Simulation summary

InAl3Sb4 in Fmmm by WC → near-Fermi-level density of states (DOS, window half-width ≈ 0.2 eV) 0.558 states/eV per atom
Ti-Zr-Co compound Ti2ZrCo3 in P4/mmm, no. 123 by N12 → near-Fermi-level density of states (DOS, window half-width ≈ 0.2 eV) 0.936 states/eV per atom